Compound  Symmetry  Theory  Energy offset between the first and second valence bands [eV]
Cd2Si2AsP3  C2  r2SCAN meta-GGA  0.22
Ba$_3$Ca(CN$_2$)N$_2$  Pnma  r2SCAN meta-GGA  0.00
PrHBr2  R3m  r²SCAN+rVV10  0.98
C11H9BrCl2O2  P-1  r²SCAN+rVV10  0.01
Cs$_2$PbIBrCl$_2$  I4mm  r²SCAN+rVV10  0.85
C$_{16}$H$_{14}$F$_6$N$_4$O$_6$S$_2$Te$_2$  P-1  r²SCAN+rVV10  0.18
Ba$_4$CaF$_{10}$  I4/m  r2SCAN meta-GGA  0.00
Cs2NaCaCl5  Cmc21  r²SCAN+rVV10  0.00